First-principles data

Zr₆CuAl [I4/mmm, no. 139]
functional: r2SCAN
ε2^inter(0.5 eV): 64
ε2^inter(0.75 eV): 44
ε2^inter(1 eV): 34
ε2^inter(1.25 eV): 35
ε2^inter(1.5 eV): 32
ε2^inter(2 eV): 19

Hf₂TaC₃ [Pnma, no. 62]
functional: r2SCAN
ε2^inter(3 eV): 11
ε2^inter(5 eV): 12

Rb2Pt3Se4 [Fmmm]
functional: r2SCAN+rVV10
valence-band separation Ev1 − Ev2: 0.42 eV

ZrSbH [P-6m2, no. 187]
functional: r2SCAN
avg. Bader charge (Zr): 1.64 e
avg. Bader charge (Sb): -1.06 e
avg. Bader charge (H): -0.58 e

Cs₈P₂S [Immm, no. 71]
functional: r2SCAN+rVV10
electron density-of-states effective mass: 0.39 m0
Nc at room temperature: 6.2e+18 cm^-3
CB1–CB2 separation: 0.67 eV
effective mass of holes: 1.5 m0
valence band DOS mass: 2.6 m0
300 K effective density of valence-band states NV: 1e+20 cm^-3

CaTe₃O₈ [C2/c, no. 15]
functional: r2SCAN
average electron effective mass: 0.56 m0

Ca₂MnTaO₆ [P2₁/c, no. 14]
functional: HSE06
largest unsigned sphere-projected magnetic moment among manganese sites: 3.30 μB

CaY₂Zr₃N₆ [C2/m, no. 12]
functional: r2SCAN
reflection dip wavelength λ_dip: 580 nm
reflectance at the dip: 3 %